DFT results

one O atom on free-standing graphene with a Stone-Wales defect by RPBE-D3(0) on r²SCAN+rVV10 geometries (remark: barely checked against measurements) -> BE at the most stable site (vs. gas-phase atom, positive if bound) 3.35 eV, deepest-site energy with respect to half an O2 molecule -0.46 eV, relative stability vs an adatom on the pristine sheet at the deepest site (negative = more stable) -1.53 eV
hexagonal La2O3 in P-3m1, Ni on La's site, charge -2, spin 1/2, about C1 symmetry, nucleus: O with 4 La at 2.32 to 2.69 Å, 3.36 Å from the atom with the most spin by r²SCAN on HSE06 geometries (remark: in a test radical the isotropic part was over 25% off the all-electron value) -> isotropic hyperfine parameter a for ¹⁷O -4.25 MHz, axial component of the ¹⁷O hyperfine tensor, (A∥ − A_iso)/2 -2.07 MHz
the first transition state in the aqueous cleavage of the Ge-O bond of Ge(OH)F2-OSiH3 (a cluster model of SiGe's oxide) by HF, 3 further explicit waters, etchant at 1 mol/L, associative path; at this point: Ge-F forms and 2 H transfers by B3LYP-D4/C-PCM -> Ge–O distance to the leaving group 1.755 Å, imaginary frequency (absolute value) 116 cm⁻¹, germanium–fluorine separation along the forming bond 2.432 Å, angle between the forming bond and the leaving-group bond 80 °
a-HfO2/a-SiO2 between TiN(001) electrodes with 1.7 extra O atoms per nm², Ti vacancy (in the electrode's outer plane against the amorphous HfO2; nearest its centre are N at 2.1 Å, N at 2.2 Å and N at 2.2 Å) in a stack by PBEsol on r²SCAN geometries (remark: atoms' shifts narrowly missed their lab check; one small model of the interface; the stack has a lower, rebuilt form) -> mean defect-induced chemical shift of the titanium 2p binding energy (initial state, 2 atoms at 2.9 Å from the defect centre) -0.04 eV, defect-induced Ti 2p core-level binding energy shift (initial-state approximation, single atom at 3.0 Å from the defect centre, lower-valued of 2 groups there) -0.06 eV, defect-induced Ti 2p core-level binding energy shift (initial-state approximation, mean of 2 atoms at 3.0 Å from the defect centre, higher-valued of 2 groups there) 0.03 eV, initial-state Hf 4f BE with the defect minus that without it, for one atom 3.0 Å from the defect center -0.29 eV, initial-state Hf 4f BE with the defect minus that without it, for one atom 3.2 Å from the defect center -0.19 eV, initial-state O 1s BE with the defect minus that without it, for one atom 3.5 Å from the defect center -0.07 eV